Computed values

| compound | symmetry | case | theory | remark | electron work function [eV] |
|---|---|---|---|---|---|
| CoAuO$_{2}$(10$\bar{1}$0) | R$\bar{3}$m, rhombohedral | 8.3-Å-thick slab | r²SCAN | - | 5.00 |
| Pd$_{4}$Cr(001) | I4/m, tetragonal | 5.8-Å-thick slab | MS1 | not the ground state | 4.72 |
| RhCoAs$_{2}$(010) | P2$_{1}$/m, monoclinic | 3.5-Å-thick slab | WC | - | 4.96 |
| La8Zn | I4/mmm | (110) surface, 15.1 Å film | vdW-DF | - | 1.99 |
| MnTa | - | thin film exposing the (110) face, ~13 Å thick, outermost Mn replaced by Ru | r²SCAN | - | 4.88 |
| HfIrSn | F-43m | (110) surface, 4.5 Å film | mBEEF | - | 4.42 |
| Al$_{2}$Ru$_{3}$Ti | - | thin film exposing the (010) face, thickness ≈ 13 Å, indexed as {110} in the underlying cubic cell, Ge substituted for the outermost Al | DFT-LDA | - | 4.96 |
| Al$_{2}$NiSc | - | thin film exposing the (001) face, ~13 Å thick | SCAN+rVV10 | - | 4.12 |
| Al$_{2}$Cu$_{2}$Ni | - | thin film exposing the (010) face, t$_{film}$ ≈ 7 Å, surface ∥ parent {001}_tet, Sn replacing the outermost Al | DFT-LDA | - | 4.63 |
| Pd$_{4}$CoFe(110) | P4/mmm, tetragonal | 7.6-Å-thick slab | GGA-PBEsol | - | 4.93 |
| Ni$_{5}$Co(100) | Cmmm, orthorhombic | 10.4-Å-thick slab | HSE | doubtful: the run may have ended in a false, metastable or unconverged electronic or spin state | 4.24 |
| WTi$_{3}$(001) | Cmcm, orthorhombic | 4.4-Å-thick slab | WC | - | 3.49 |
| Al$_{4}$RhRu$_{3}$(110) | P4/mmm, tetragonal | 4.2-Å-thick slab | GGA-PBEsol | - | 4.83 |
| SnPt$_{2}$Y | - | thin film exposing the (10$\bar{1}$0) face, ~12 Å thick | GGA-PBEsol | - | 3.87 |
| TaZrSi | - | thin film exposing the (001) face, thickness t ≈ 7 Å (ordered-cell indices), Nb substitution at the outermost Zr sites | GGA-PBEsol | - | 3.91 |
| NiRu$_{4}$V$_{3}$(100) | I4/mmm, tetragonal | 8.4-Å-thick slab | HSE | - | 4.78 |